[PBEsol] Pt2Rh (space group I4_1/amd), (0 0 1)-oriented surface, 11.6 Å thick layer: work function φ = 5.54 eV
[PBEsol] MoNb3CN2 (space group Immm), (1 0 0)-oriented surface, 10.9 Å thick layer: work function φ = 3.48 eV